First-principles data

[r²SCAN shifted to the HSE06 gap] RaGaAtO6 (P312): computed absorption onset relative to the band gap = 0.54 eV, direct absorption onset at α = 10 μm⁻¹ = 3.46 eV, direct-transition absorption coefficient α(589 nm) = 0.00 per μm, η_max of an ideal 0.5 μm thick solar cell (direct transitions only) = 3.9 %